With HISS, we obtain for oxygen vacancy (V_O) in amorphous gallium zinc oxide with Ga:Zn = 1:1 (sample #5, 162 atoms) (remark: a learned potential made the glass; not checked against measurements; the highest saddle's energy is only estimated; a lower path may be missing) a long-range migration barrier from the lowest-energy site, charge state +2 of 1.85 eV. With HSE06, we obtain for oxygen vacancy in amorphous InGaZnO4 (cooling rate 270 K/ps) (sample-averaged) (remark: a learned potential made the glass; not checked against measurements) a long-range migration barrier from the lowest-energy site, charge state +2 of 1.47 eV. Calculations on amorphous indium gallium oxide (In:Ga = 2:1 in atomic ratio) with interstitial hydrogen (sample #8, 180 atoms) with HSE06 (relaxed in HSE06) (remark: a learned potential made the glass; the activation energy is too high, to judge by measurements) yield a long-range migration barrier from the lowest-energy site, charge state +1 of 1.45 eV. With HISS, we obtain for interstitial H in amorphous In-Ga-Zn oxide (In:Ga:Zn = 1:3:2) (168-atom sample no. 4) (remark: a learned potential made the glass; the activation energy is too high, to judge by measurements; the highest saddle's energy is only estimated) a long-range migration barrier from the lowest-energy site, charge state +1 of 1.34 eV. Calculations on hydrogen interstitial defect in amorphous In-Ga-Zn oxide of metal composition In:Ga:Zn = 1:3:6 (sample #4, 154 atoms) with HSE06 (remark: a learned potential made the glass; the activation energy is too high, to judge by measurements) yield a long-range migration barrier from the lowest-energy site, charge state +1 of 1.15 eV. With HSE06 (relaxed in HSE06), we obtain for oxygen vacancy in amorphous In–Ga–Zn–O (In:Ga:Zn = 2:1:1) (sample #4, 171 atoms) (remark: a learned potential made the glass; not checked against measurements; the highest saddle's energy is only estimated; corrected for the glass's own relaxation) a long-range migration barrier from the lowest-energy site, charge state +2 of 1.04 eV. Calculations on oxygen vacancy in amorphous In–Ga–Zn–O (In:Ga:Zn = 1:2:1) (sample #2, 171 atoms) with HISS (remark: a learned potential made the glass; not checked against measurements; corrected for the glass's own relaxation) yield a long-range migration barrier from the lowest-energy site, charge state +2 of 1.50 eV. With HISS, we obtain for oxygen vacancy (V_O) in amorphous gallium zinc oxide with Ga:Zn = 5:1 (sample #8, 174 atoms) (remark: a learned potential made the glass; not checked against measurements) a long-range migration barrier from the lowest-energy site, charge state +2 of 1.86 eV. With HSE06 (relaxed in HSE06), we obtain for oxygen vacancy (V_O) in amorphous indium gallium oxide with In:Ga = 1:2 (sample #8, 180 atoms) (remark: a learned potential made the glass; not checked against measurements; corrected for the glass's own relaxation; a lower path may be missing) a long-range migration barrier from the lowest-energy site, charge state +2 of 2.04 eV. With r2SCAN, we obtain for amorphous gallium zinc oxide (Ga:Zn = 2:1 in atomic ratio) with interstitial hydrogen (sample #3, 168 atoms) (remark: a learned potential made the glass; the activation energy is too high, to judge by measurements) a long-range migration barrier from the lowest-energy site, charge state +1 of 1.37 eV. Calculations on oxygen vacancy (V_O) in amorphous indium gallium oxide with In:Ga = 1:1 (sample #2, 180 atoms) with DD-PBE0 (remark: a learned potential made the glass; not checked against measurements; corrected for the glass's own relaxation) yield a long-range migration barrier from the lowest-energy site, charge state +2 of 1.22 eV. With HSE06 (relaxed in HSE06), we obtain for hydrogen interstitial defect in amorphous In-Ga-Zn oxide of metal composition In:Ga:Zn = 2:1:2 (sample #2, 161 atoms) (remark: a learned potential made the glass; the activation energy is too high, to judge by measurements) a long-range migration barrier from the lowest-energy site, charge state +1 of 1.53 eV. Calculations on interstitial H in amorphous In-Ga oxide (In:Ga = 1:5) (180-atom sample no. 5) with DD-PBE0 (remark: a learned potential made the glass; the activation energy is too high, to judge by measurements) yield a long-range migration barrier from the lowest-energy site, charge state +1 of 1.48 eV. With r2SCAN, we obtain for interstitial H in amorphous In-Ga-Zn oxide (In:Ga:Zn = 4:1:1) (174-atom sample no. 2) (remark: a learned potential made the glass; the activation energy is too high, to judge by measurements) a long-range migration barrier from the lowest-energy site, charge state +1 of 1.20 eV. Calculations on oxygen vacancy in amorphous In–Ga–Zn–O (In:Ga:Zn = 1:1:4) (sample #2, 156 atoms) with r2SCAN (remark: a learned potential made the glass; not checked against measurements; corrected for the glass's own relaxation) yield a long-range migration barrier from the lowest-energy site, charge state +2 of 1.35 eV. Calculations on a-In2O3 with interstitial H (sample #1, 180 atoms) with HSE06 (remark: a learned potential made the glass; the activation energy is too high, to judge by measurements) yield a long-range migration barrier from the lowest-energy site, charge state +1 of 1.19 eV.